DFT results

1. gas-phase ion-pair formation e⁻ + Mo(iPr)Cl5 → MoCl5⁻ + iPr⁺ + e⁻: PBE0-D3(BJ)//ωB97X-D3(BJ) (remark: not checked against measurements) thermodynamic threshold (T = 0 K) 3.70 eV
2. the gas-phase dissociative electron attachment e⁻ + RhCp(CO)(NCMe) → Rh(CO)(NCMe) + Cp⁻, NCMe: acetonitrile: PBE0-D3(BJ)//ωB97X-D3(BJ) (remark: not checked against measurements) thermodynamic threshold (T = 0 K) 1.23 eV
3. gas-phase dissociative electron attachment e⁻ + Me2NNH2 → CH3N(CH2)NH2 + H⁻, parent molecule: 1,1-dimethylhydrazine: ωB97M-V//ωB97X-D3(BJ) (remark: not checked against measurements) thermodynamic threshold (T = 0 K) 3.14 eV
4. the gas-phase dissociative electron attachment e⁻ + SiH2(NHtBu) → SiH2 + NHtBu⁻: B2GP-PLYP-D3(BJ)//ωB97X-D3(BJ) (remark: not checked against measurements) thermodynamic threshold (T = 0 K) 2.58 eV
5. gas-phase dissociative electron attachment e⁻ + EtCOMe → CH3C(O)CH2⁻ + CH3, parent molecule: 2-butanone: r2SCAN-D4//ωB97X-D3(BJ) (remark: not checked against measurements) thermodynamic threshold (T = 0 K) 1.62 eV
6. gas-phase dissociative electron attachment e⁻ + ScEtCl2 → ScCl2⁻ + C2H5: B2GP-PLYP-D3(BJ)//ωB97X-D3(BJ) (remark: not checked against measurements) thermodynamic threshold (T = 0 K) 1.38 eV
7. gas-phase dissociative electron attachment e⁻ + SiHEt2 → SiHEt⁻ + C2H5: B2GP-PLYP-D3(BJ)//ωB97X-D3(BJ) (remark: not checked against measurements) thermodynamic threshold (T = 0 K) 1.83 eV
8. gas-phase EI fragmentation pathway Hf(O)H + e⁻ → HfH + O⁺ + 2e⁻: ωB97M-V//ωB97X-D3(BJ) (remark: not checked against measurements) thermodynamic threshold (T = 0 K) 21.39 eV